Simulation summary

Formula, Space group, Theory, Hole effective mass (harmonic mean over directions) [m0]
Ge₂HfSiN₄O₂, P1, DFT-PBE, 3.893
Cd₆SeTe₅, Cm, DFT (LDA), 0.136